DFT results

Sr substituting for Cs (next to 1 Bi, 4 Cs, 3 Rb and 3 Sb) in Cs4Rb2SbBi (space group P-6m2) (1 in 16) was studied in r2SCAN, where its unit-cell parameter a equals 6.494 Å, its c-axis lattice parameter equals 11.87 Å, its mean dopant-site bond length (CN = 11) equals 4.068 Å and its atomic volume change ΔΩ/Ω$_0$ equals -0.946 %. A Zn substitutional on Cu in Ca$_2$CuO$_3$ (dicalcium cuprate) (space group Immm) (1 out of 5) was studied in r2SCAN, where its unit-cell parameter a equals 3.243 Å, its b-axis lattice constant equals 3.794 Å, its c-axis lattice parameter equals 12.17 Å, its mean dopant-site bond length (CN = 4) equals 1.957 Å and its atomic volume change ΔΩ/Ω$_0$ equals 0.669 %. Within r2SCAN, a 2D form of Pt$_2$SnTiSe$_8$ is found to have a unit-cell parameter a of 3.707 Å, a b-axis lattice constant of 12.57 Å and a separation of the outermost nuclei along the surface normal of 3.171 Å. A Sb substitutional on P in Al$_2$BP$_2$As (space group I$\bar{4}$m2) (1 out of 18) was studied in r2SCAN, where its unit-cell parameter a equals 3.675 Å, its c-axis lattice parameter equals 16.32 Å, its mean dopant-site bond length (CN = 4) equals 2.438 Å and its atomic volume change ΔΩ/Ω$_0$ equals 1.438 %. Ga$_2$La$_6$NO (space group Fm$\bar{3}$m) was studied in r2SCAN, where its unit-cell parameter a equals 10.07 Å. Within r2SCAN, an In substitutional on Mg (10-fold site) in SnPtMg$_4$ (space group R$\bar{3}$m) (2.08% In doping) is found to have a unit-cell parameter a of 4.609 Å, a c-axis lattice parameter of 22.49 Å, a mean dopant-site bond length (CN = 10) of 3.028 Å and an atomic volume change ΔΩ/Ω$_0$ of -0.004 %. A F substitutional on O in Fe$_2$O$_3$ (ferric oxide) (space group R$\bar{3}$c) (4.17% F doping) was studied in r2SCAN, where its unit-cell parameter a equals 5.105 Å, its c-axis lattice parameter equals 13.81 Å, its mean dopant-site bond length (CN = 4) equals 2.181 Å and its atomic volume change ΔΩ/Ω$_0$ equals 20.14 %. A Mn substitutional on Co in double perovskite CoSr$_2$TeO$_6$ (1 out of 4) was studied in r2SCAN, where its unit-cell parameter a equals 5.659 Å, its b-axis lattice constant equals 5.631 Å, its c-axis lattice parameter equals 9.755 Å, its mean dopant-site bond length (CN = 6) equals 2.114 Å and its atomic volume change ΔΩ/Ω$_0$ equals 0.818 %. Within r2SCAN, RuRh2 (space group I4/mmm) is found to have a unit-cell parameter a of 2.681 Å, a c-axis lattice parameter of 11.39 Å, a density of 12.45 g/cc, a nearest-neighbor distance averaged over all atoms of 2.652 Å and a shortest interatomic distance of 2.652 Å. Ba substituting for Sr in Sr2CuO3 (space group Immm) (1 in 10) was studied in r2SCAN, where its unit-cell parameter a equals 3.542 Å, its b-axis lattice constant equals 3.948 Å, its c-axis lattice parameter equals 12.64 Å, its mean dopant-site bond length (CN = 7) equals 2.685 Å and its atomic volume change ΔΩ/Ω$_0$ equals 1.812 %. Within r2SCAN, a Sr substitutional on Ba (6-fold site) in RhBa$_4$O$_6$ (space group I4/mmm) (1 out of 12) is found to have a unit-cell parameter a of 3.975 Å, a c-axis lattice parameter of 24.09 Å and an atomic volume change ΔΩ/Ω$_0$ of -1.073 %. Zn$_5$Ag$_4$Pd (space group P4/mmm) was studied in r2SCAN, where its unit-cell parameter a equals 3.123 Å, its c-axis lattice parameter equals 15.56 Å, its density equals 9.457 g/cc, its nearest-neighbor distance averaged over all atoms equals 2.690 Å and its shortest interatomic distance equals 2.628 Å. Ti substituting for Tm in TmH3 (space group P63/mmc) (1 in 6) was studied in PBEsol, where its unit-cell parameter a equals 3.486 Å, its c-axis lattice parameter equals 6.290 Å, its mean dopant-site bond length (CN = 11) equals 1.973 Å and its atomic volume change ΔΩ/Ω$_0$ equals -5.898 %. Al$_4$Ga$_2$InP$_7$ (space group Imm2) was studied in r2SCAN, where its unit-cell parameter a equals 3.908 Å, its b-axis lattice constant equals 3.911 Å and its c-axis lattice parameter equals 38.75 Å. Within r2SCAN, Co substituting for Au in AuTlS2 (space group P4/mbm) (1 in 8) is found to have a unit-cell parameter a of 7.573 Å, a c-axis lattice parameter of 3.480 Å, a mean dopant-site bond length (CN = 4) of 2.211 Å and an atomic volume change ΔΩ/Ω$_0$ of -0.983 %. Within r2SCAN, PdBaGe$_2$ (space group R$\bar{3}$m) is found to have a unit-cell parameter a of 4.308 Å, a c-axis lattice parameter of 17.85 Å, a density of 6.757 g/cc, a nearest-neighbor distance averaged over all atoms of 2.782 Å and a shortest interatomic distance of 2.594 Å. Re substituting for Zn in ZnTe (space group P6422) (1 in 12) was studied in r2SCAN, where its unit-cell parameter a equals 4.215 Å, its c-axis lattice parameter equals 9.795 Å, its mean dopant-site bond length (CN = 4) equals 2.767 Å and its atomic volume change ΔΩ/Ω$_0$ equals -2.564 %. Within r2SCAN, a Sb substitutional on Te in a sheet of Pt$_3$TeSe$_5$ (1 out of 4) is found to have a unit-cell parameter a of 6.481 Å, a separation of the outermost nuclei along the surface normal of 2.841 Å, a mean dopant-site bond length (CN = 3) of 2.646 Å and a change in the in-plane area per atom of -0.355 %. Hf2ZrVN4 (space group R3m) was studied in PBEsol, where its unit-cell parameter a equals 3.143 Å and its c-axis lattice parameter equals 30.24 Å. Within r2SCAN, a Hf substitutional on Zr in WZr$_2$Ge$_2$ (space group P4/mbm) (1 out of 12) is found to have a unit-cell parameter a of 6.812 Å, a c-axis lattice parameter of 3.820 Å, a mean dopant-site bond length (CN = 6) of 2.777 Å and an atomic volume change ΔΩ/Ω$_0$ of -0.229 %. Zn$_4$Cd$_2$MgS$_7$ (space group Cm) was studied in r2SCAN, where its unit-cell parameter a equals 28.17 Å, its b-axis lattice constant equals 3.916 Å and its c-axis lattice parameter equals 5.571 Å. An In substitutional on Hg in Ga$_2$HgSe$_3$Te (space group P1) (1 out of 5) was studied in r2SCAN, where its unit-cell parameter a equals 5.936 Å, its b-axis lattice constant equals 6.036 Å, its c-axis lattice parameter equals 6.857 Å, its mean dopant-site bond length (CN = 4) equals 2.745 Å and its atomic volume change ΔΩ/Ω$_0$ equals 1.344 %. Within r2SCAN, GaTlO$_2$ (space group Ima2) is found to have a unit-cell parameter a of 5.781 Å, a b-axis lattice constant of 8.067 Å and a c-axis lattice parameter of 5.385 Å. Within r2SCAN, Pt2AuSn4 (space group R-3m) is found to have a unit-cell parameter a of 4.397 Å, a c-axis lattice parameter of 27.65 Å, a density of 11.43 g/cc, a nearest-neighbor distance averaged over all atoms of 2.751 Å and a shortest interatomic distance of 2.696 Å.